Computed values

Task: estimate the r2SCAN result for AuBaLiSr (Pmmn).
Answer: density 5.10 g/cm^3, cohesive energy Ec 2.63 eV/atom and DOS(EF) 0.625 per eV per atom

Q: What does r2SCAN give for BaTaO2N (Cc)?
A: The density is 8.64 g/cm^3, the energy above the lowest-energy combination of other phases is -40 meV per atom and the cohesive energy Ec is 6.75 eV/atom.

Q: What does r2SCAN give for Si₃Th₅ (P6₃/mcm)?
A: The density is 9.52 g/cm^3, the energy above the lowest-energy combination of other phases is 85 meV per atom, the cohesive energy Ec is 6.02 eV/atom and the DOS(EF) is 0.58 per eV per atom.

Task: estimate the r2SCAN result for CsHfKO₃ (I4mm).
Answer: density 5.81 g/cm^3, energy above the lowest-energy combination of other phases 101 meV per atom and cohesive energy Ec 5.36 eV/atom

Task: estimate the r2SCAN result for CuPt₇Sc₄Zr₄ (P4/mmm) (no spin).
Answer: density 11.26 g/cm^3, cohesive energy Ec 6.21 eV/atom and DOS(EF) 0.723 per eV per atom

Task: estimate the r2SCAN+rVV10 result for CsLiN₆ (P2₁/m).
Answer: density 2.60 g/cm^3 and cohesive energy Ec 4.12 eV/atom

Task: estimate the r2SCAN+rVV10 result for Al₂Ir₂Mg (I4/mmm).
Answer: density 10.77 g/cm^3, cohesive energy Ec 5.65 eV/atom and DOS(EF) 0.331 per eV per atom

Task: estimate the r2SCAN+rVV10 result for RbAlSiTe4 (Ama2).
Answer: density 4.16 g/cm^3, energy above the lowest-energy combination of other phases -16 meV per atom and cohesive energy Ec 3.38 eV/atom

Q: What does r2SCAN give for Al₇Si (Fm-3m)?
A: The density is 2.89 g/cm^3, the cohesive energy Ec is 3.65 eV/atom and the DOS(EF) is 0.388 per eV per atom.

Q: What does r2SCAN+rVV10 give for Pb₇Se₂Ta (P3m1)?
A: The density is 10.65 g/cm^3, the energy above the lowest-energy combination of other phases is 15 meV per atom, the cohesive energy Ec is 3.84 eV/atom and the DOS(EF) is 0.45 per eV per atom.

Task: estimate the r2SCAN result for Cl₄Hg₃Se₂Zn (Cmc2₁).
Answer: density 5.72 g/cm^3, energy above the lowest-energy combination of other phases 4 meV per atom and cohesive energy Ec 2.12 eV/atom

Q: What does r2SCAN+U+rVV10 give for Rb2MnBr4 (I4/mmm)?
A: The density is 3.81 g/cm^3 and the energy above the lowest-energy combination of other phases is 10 meV per atom.